ωB97M-V//ωB97X-D3(BJ) run on AsF⁺ formation from gas-phase AsOF (e⁻ + AsOF → AsF⁺ + O + 2e⁻) (remark: not checked against measurements) finished: thermochemical onset at 0 K = 14.70 eV
r2SCAN run on MgO (Fm-3m), Ga on Mg's site, charge -1 (remark: such values missed their lab check) finished: average change in oxygen 1s binding energy from its perfect-crystal value for 6 atoms 2.3 Å from the defect center (initial-state approximation) = -0.78 eV
ωB97X-D3(BJ) run on gaseous TaCl4I, name: tetrachloroiodotantalum finished: largest Cl–Ta–I bond angle = 119 deg
rev-vdW-DF2//r2SCAN+rVV10 run on amorphous HfO2 with 6.7 OH per nm², inhibitor layer of trimethylamine (bound by NMe3 → NMe3*), 1.19 nm² cell (remark: r2SCAN+rVV10 missed its lab check on layers' densities and losses; one more molecule would fit; one patch of a glass that a learned potential made; this layer may not form) finished: saturation uptake per unit area, until sites run out or further molecules gain over 0.5 eV less than the first = 2.5 molecules per nm²
r2SCAN + Landauer transport run on CsCl-type RuAl(110) / CsCl-type IrAl(110) junction, stack given from the bottom up, maximum strain 0.2%, parallel close-packed rows (remark: this method missed its lab check on sharp joins of pure metals; an idealized interface; it has moments that may be an artifact) finished: resistance–area product (RA) = 4.05 fΩ m², ⟨R⟩ for electrons incident from the bottom RuAl = 87.9 %, mean electron reflection probability for incidence from the upper IrAl = 46.5 %, Landauer–Büttiker conductance per unit area = 0.1658 ×10¹⁵ S/m²
r2SCAN+rVV10 run on 6-atom rhodium cluster supported on β-Si3N4(10-10) bearing 4.5 NH2 and 4.5 NH per square nanometre, lowest-energy isomer identified, without surface reaction (remark: this method missed its lab check; an atom lies within the surface) finished: energy per atom to break the cluster up completely into isolated adatoms on the surface = 1.54 eV, formation energy per atom relative to the bulk metal = 2.23 eV, energy released per atom on forming the adsorbed cluster from free gas-phase atoms (positive if exothermic) = 3.56 eV, dissociation energy into adsorbed 4-atom and 2-atom clusters = 3.38 eV, dissociation energy into adsorbed 3-atom and 3-atom clusters = 3.73 eV
r2SCAN+rVV10 run on Si(110):H (1 H per top Si), etch step (*Si)(*SiH)2Si(OH) + HF(g) → (*Si)(*SiH)SiF(OH) + *SiH2 (HF breaking the Si-Si chain bond), 1.25 nm² surface cell (remark: this method missed its lab check on barriers) finished: ΔE‡ relative to the adsorbed reactants = 1.84 eV, transition state energy ETS referenced to the free reactants = 1.39 eV, reverse barrier = 1.66 eV
optB88-vdW//rev-vdW-DF2 run on reaction Co(tmeda)Cl* + Al(CH3)2Cl2* → Co(tmeda)(CH3)Cl* + Al(CH3)Cl2* on Al/Co-terminated CoAl(110), tmeda: tetramethylethylenediamine (remark: this method puts whole depositions too far uphill; a bond is so stretched that an adsorbate may be little more than its pieces; a pose with a barely broken bond is lower) finished: reaction energy relative to isolated adsorbed species, without coadsorbate interactions = 0.80 eV
r2SCAN run on monoclinic zirconia, substitutional molybdenum on the zirconium site, total magnetic moment 2 μB for q = 0 and 3 μB for q = -1 (remark: from an extrapolated curve; such values missed their lab check) finished: Franck–Condon relaxation energy in charge state -1 after a vertical transition from charge state 0 = 1.19 eV, Huang–Rhys factor on the q = -1 potential energy surface, starting from the q = 0 structure = 34
HSE06 on r2SCAN geometries run on amorphous 1:4:1 indium-gallium-zinc oxide, O vacancy (charge +1; the missing O was bonded to 3 Ga; nearest metals Ga at 1.7 Å, Ga at 2.0 Å, Ga at 2.1 Å, Ga at 2.8 Å and Ga at 3.4 Å) (remark: not checked against measurements; a learned potential made the glass; this form is never the stable one in HSE06) finished: RMS field spread σB of the whole In, Ga and H EPR hyperfine pattern about its center of gravity = 83.4 mT, second-moment width √M2 of the full In, Ga and H ESR hyperfine envelope omitting the nucleus with the largest share of M2 = 18.5 mT, spin participation number divided by the number of atoms in the cell (N ≈ 170) = 0.032
transition-state theory on r2SCAN+rVV10 run on amorphous SiO2 with a methylated surface, used as a model of SiOCH, having 2.8 Si-CH3 and 1.4 OH per square nanometer, reaction O-H* + Hf(OiPr)4 → O-Hf(OiPr)3* + iPrOH (Hf(OiPr)4 = tetraisopropoxohafnium), cell footprint 1.45 nm², gas pressure set to 10 Pa (remark: this method missed its lab check on sticking probabilities; one patch of a glass that a learned potential made; the slab may have a lower form) finished: log10 of the site-normalised net rate (s⁻¹) at 150 °C, parallel reactions not considered = 4.1, log10 of the site-normalised net rate (s⁻¹) at 250 °C, parallel reactions not considered = 4.1, log10 of the site-normalised net rate (s⁻¹) at 350 °C, parallel reactions not considered = 3.9, log10 of the site-normalised net rate (s⁻¹) at 450 °C, parallel reactions not considered = 3.2
r2SCAN-D4//ωB97X-D3(BJ) run on gas-phase dissociative electron attachment e⁻ + WOCl4(NHMe2) → WCl4(NHMe2) + O⁻ (remark: not checked against measurements) finished: thermochemical onset at 0 K = 4.58 eV
B2GP-PLYP-D3(BJ)//ωB97X-D3(BJ) run on gas-phase dissociative ionization e⁻ + Cu(acac)(N2) → Cu(N2)⁺ + acac + 2 e⁻, acac: acetylacetonato (remark: not checked against measurements) finished: thermochemical onset at 0 K = 11.12 eV
RPBE ΔSCF on r2SCAN+rVV10 geometries run on clean C54 TiSi2(001) surface, O atom (bonded to C, and to Si and Ti of the surface) of intact adsorbed CoCp(CO)2, coverage = 0.64/nm2 (remark: not checked against measurements; the thin slab distorts; the surface is metastable, as it has a lower form; at best metastable, as a reacted form is lower; a bond of the surface opens) finished: core-level O 1s binding-energy shift (relative to O bonded to C in gaseous CoCp(CO)2, after adding the adsorbate-free surface's work function) = -3.59 eV
r2SCAN+rVV10 run on BuPO3H2 adsorbed on 4H-SiC(0001), with one OH on each top Si atom, molecular adsorption, coverage 0.56 nm⁻² (remark: an idealized termination) finished: closest H···O hydrogen-bonding contact, surface O-H as donor = 1.64 Å, largest change in d(P–O) from the free to the adsorbed molecule = -0.030 Å, largest change in d(O–H) from the free to the adsorbed molecule = 0.027 Å
r2SCAN ΔSCF run on amorphous 5:1:3 indium-gallium-zinc oxide, In atom (neighbours O at 2.15, 2.21, 2.22, 2.34 and 2.48 Å; H at 1.86 Å; nearest metal Zn at 3.12 Å; 1.86 Å from the defect) at an O vacancy holding one H (charge +1; as H on metal; the missing O was bonded to 3 In and 1 Zn; nearest metals In at 2.0 Å, In at 2.2 Å, Zn at 2.2 Å, In at 2.7 Å and In at 3.5 Å) (remark: not checked against measurements; a learned potential made the glass; without the cell's charged background, about 0.2 eV higher per unit of positive charge) finished: XPS chemical shift ΔEb of the In 3d level relative to its mean in the defect-free film = 0.32 eV